We ran the study of a defect in DD-RSH-CAM (with r2SCAN+rVV10's lattice and size correction) on Se vacancy in AcSeBr [P21/c] and found that its distance of the deepest charge transition level from the closer band edge, calculated with DD-RSH-CAM is 1.99 eV and its EC − ED of the anion vacancy (DD-RSH-CAM) is 1.36 eV.
We ran r2SCAN+D4 on the (20-1) surface of Ta3Te4S2 [C2/m] and found that its vacuum work function is 4.97 eV.